Computed values

compound	case	method	remark	result
α-cristobalite SiO2(101) with a single-silanol density of 4.9 nm⁻²	band of the Hf-O stretch of O bonded to Hf and Zn (mixed with the motion of the slab's own bonds; one mode per cell) at the reacting site after the step Hf-O-H* + ZnEt2 → Hf-O-ZnEt* + C2H6 (earlier: HfCl4 binds at O-H and loses Cl as HCl, then H2O replaces the grafted group's Cl with OH, releasing HCl (three times)), 1.6 nm² cell	r2SCAN+rVV10	such values missed their lab check in r2SCAN+rVV10; the product may have lower forms; less sure, as it couples to atoms that were held	harmonic vibrational frequency 672 cm⁻¹
Nb at the (11-21)[1-100] symmetric tilt grain boundary in hcp Ru	one solute atom per 0.84 nm²	DFT (r2SCAN)	not checked against measurements; the host has moments that may be an artifact	surface segregation energy from a substitutional site in bulk Ru, solute at its most stable site on either fracture surface (negative if bound) -0.73 eV